Calculated properties

compound, space group, system, method, result
V2AlC MAX phase, P63/mmc, -2% biaxial strain in the (0001) plane, r2SCAN, "density of states within about 0.2 eV of the Fermi level 0.496 states/eV per atom; energy relative to the unstrained cell 11.64 meV/atom; mean in-plane stress, positive in tension -8.338 GPa"
TaSi3CGe3, Pmm2, -, GFN1-xTB (tight binding), density of states within about 0.2 eV of the Fermi level 0.584 states/eV per atom